Computed values

PBEsol ΔSCF on r2SCAN+rVV10 geometries predicts that a C atom (in C2H6Ga; bonded to 3 H and Ga; one of 2 alike) of reacted GaMe3 (split into C2H6Ga (on As) and CH3 (on Ga)) on bare GaAs(110) (coverage 0.74 per nm²) (remark: its lab check passed, but had no case like this; other products may be lower) has a C 1s binding energy (referenced to the vacuum level of the adsorbate-free surface, calibrated to one measured line) of 288.79 eV.